According to Tersoff (force field), α-quartz silica (+1.5% [1-100] uniaxial strain) has an energy relative to the unstrained cell of 0.763 meV/atom and a uniaxial stress, positive in tension of 1.215 GPa.
At the rSCAN level, Bi2FeAlO6 (R3) (remark: doubtful) shows a hole mass (harmonic mean over directions) of 2.017 m_e.